DFT results

compound, symmetry, functional, magnetic moment per atom [μ_B/atom]
tetragonal Be4LuOs2, #136, DFT-r2SCAN, 0.00